Simulation summary

With r²SCAN+rVV10, we obtain for Cs2CuMgCl5 in Cmc21, #36 a principal component of the electric field gradient at the copper site of 6.30 ×10²¹ V/m², an asymmetry parameter of the electric field gradient at Cu of 0.33, a magnitude of the Cu quadrupole coupling constant of 33.5 MHz, a position of the highest-frequency peak in the copper NQR spectrum of 17.1 MHz, a principal component of the electric field gradient at the magnesium site of -1.21 ×10²¹ V/m² and an asymmetry parameter of the electric field gradient at Mg of 0.62.
With r2SCAN, we obtain for Nb3Fe8Zn in R3m, #160 a principal component of the electric field gradient at the zinc site of 0.00 ×10²¹ V/m².